First-principles data

Crystal  Space group  Functional  Result
zinc-blende ZnPo  -  r2SCAN+rVV10  average partial charge on zinc by Bader partitioning 0.47 e; average partial charge on polonium by Bader partitioning -0.47 e
Ca₃Ir₃Zn  Cmcm, no. 63  r²SCAN  average partial charge on calcium by Bader partitioning 1.36 e; average partial charge on iridium by Bader partitioning -1.39 e; average partial charge on zinc by Bader partitioning 0.10 e
La₇PCl₁₂  R-3, no. 148  r2SCAN+rVV10  average partial charge on lanthanum by Bader partitioning 1.68 e; average partial charge on phosphorus by Bader partitioning -2.29 e; average partial charge on chlorine by Bader partitioning -0.79 e
NbCoB  Pnma, no. 62  r²SCAN  average partial charge on niobium by Bader partitioning 1.34 e; average partial charge on cobalt by Bader partitioning -0.32 e; average partial charge on boron by Bader partitioning -1.01 e
W₂MoTe₂Se₄  P3m1, no. 156  r2SCAN+rVV10  average partial charge on tungsten by Bader partitioning 1.19 e; average partial charge on molybdenum by Bader partitioning 0.62 e; average partial charge on tellurium by Bader partitioning -0.30 e; average partial charge on selenium by Bader partitioning -0.60 e
MnCrTiO₆  P4₂nm, no. 102  r2SCAN+U  average partial charge on manganese by Bader partitioning 2.06 e; average partial charge on chromium by Bader partitioning 2.11 e; average partial charge on titanium by Bader partitioning 2.42 e; average partial charge on oxygen by Bader partitioning -1.10 e
Tl₂Pu₂Br₇  Cmmm, no. 65  r2SCAN+U  average partial charge on thallium by Bader partitioning 0.72 e; average partial charge on plutonium by Bader partitioning 1.77 e; average partial charge on bromine by Bader partitioning -0.71 e
FrHgI₃  C2/m, no. 12  r2SCAN+rVV10  average partial charge on francium by Bader partitioning 0.84 e; average partial charge on mercury by Bader partitioning 0.42 e; average partial charge on iodine by Bader partitioning -0.42 e
PbSO3  Pnma  r²SCAN  average partial charge on lead by Bader partitioning 1.52 e; average partial charge on sulfur by Bader partitioning 2.59 e; average partial charge on oxygen by Bader partitioning -1.37 e
NH₄MnPO₄·H₂O  Pnma, no. 62  r2SCAN+U+rVV10  average partial charge on nitrogen by Bader partitioning -1.21 e; average partial charge on hydrogen by Bader partitioning 0.55 e; average partial charge on manganese by Bader partitioning 1.59 e; average partial charge on phosphorus by Bader partitioning 3.86 e; average partial charge on oxygen by Bader partitioning -1.50 e
MgCo₄B₄  Cmme, no. 67  r²SCAN  average partial charge on magnesium by Bader partitioning 1.67 e; average partial charge on cobalt by Bader partitioning -0.02 e; average partial charge on boron by Bader partitioning -0.40 e
TlAgSrF₆  P4₂nm, no. 102  r²SCAN  average partial charge on thallium by Bader partitioning 1.93 e; average partial charge on silver by Bader partitioning 0.82 e; average partial charge on strontium by Bader partitioning 1.74 e; average partial charge on fluorine by Bader partitioning -0.75 e
CaZn2  P63/mmc  r²SCAN  average partial charge on calcium by Bader partitioning 1.29 e; average partial charge on zinc by Bader partitioning -0.65 e
chalcopyrite AgAlS₂  -  r²SCAN  average partial charge on silver by Bader partitioning 0.45 e; average partial charge on aluminum by Bader partitioning 2.35 e; average partial charge on sulfur by Bader partitioning -1.40 e
MnSbF₄  I4₁/amd, no. 141  r2SCAN+U  average partial charge on manganese by Bader partitioning 1.53 e; average partial charge on antimony by Bader partitioning 1.66 e; average partial charge on fluorine by Bader partitioning -0.80 e
C₈H₂₀ClCrNO₃  C2, no. 5  r2SCAN+rVV10  average partial charge on nitrogen by Bader partitioning -1.00 e; average partial charge on hydrogen by Bader partitioning 0.05 e; average partial charge on chromium by Bader partitioning 2.08 e; average partial charge on carbon by Bader partitioning 0.11 e; average partial charge on oxygen by Bader partitioning -0.81 e; average partial charge on chlorine by Bader partitioning -0.55 e
Mo₂O₂(PO₄)(P₂O₇)  Cc, no. 9  r2SCAN+U  average partial charge on molybdenum by Bader partitioning 2.83 e; average partial charge on phosphorus by Bader partitioning 3.89 e; average partial charge on oxygen by Bader partitioning -1.33 e
Na₃Sn₂TaSe₆  C2/m, no. 12  r2SCAN+rVV10  average partial charge on sodium by Bader partitioning 0.86 e; average partial charge on tin by Bader partitioning 1.01 e; average partial charge on tantalum by Bader partitioning 1.91 e; average partial charge on selenium by Bader partitioning -1.08 e
LaAg6Al2  P4/mmm  r²SCAN  average partial charge on lanthanum by Bader partitioning 1.52 e; average partial charge on silver by Bader partitioning -0.47 e; average partial charge on aluminum by Bader partitioning 0.64 e
Pa2O3Br4  C2/m  r2SCAN+rVV10  average partial charge on protactinium by Bader partitioning 2.82 e; average partial charge on oxygen by Bader partitioning -1.13 e; average partial charge on bromine by Bader partitioning -0.57 e
tetragonal PbTiO3  P4mm  r²SCAN  average partial charge on lead by Bader partitioning 1.43 e; average partial charge on titanium by Bader partitioning 2.28 e; average partial charge on oxygen by Bader partitioning -1.24 e
AgAl(SeO₃)₂  Pna2₁, no. 33  r²SCAN  average partial charge on silver by Bader partitioning 0.71 e; average partial charge on aluminum by Bader partitioning 2.60 e; average partial charge on selenium by Bader partitioning 2.09 e; average partial charge on oxygen by Bader partitioning -1.25 e
KLi₃Mn₄F₁₂  Im-3, no. 204  r2SCAN+U  average partial charge on potassium by Bader partitioning 0.88 e; average partial charge on lithium by Bader partitioning 0.93 e; average partial charge on manganese by Bader partitioning 1.64 e; average partial charge on fluorine by Bader partitioning -0.85 e
Sc₄Cu₃Ga  R-3m, no. 166  r²SCAN  average partial charge on scandium by Bader partitioning 1.49 e; average partial charge on copper by Bader partitioning -1.47 e; average partial charge on gallium by Bader partitioning -1.55 e